Calculated properties

Mn₂IrCo₂PtAl₂ (space group P4̄m2)
functional: DFT (LDA)
magnetic moment: 1.12 μ_B/atom

Sr₂IrCu (space group R3m)
functional: DFT (LDA)
remark: doubtful: it includes the strain energy of another functional's geometry
E_f: -0.08 eV atom⁻¹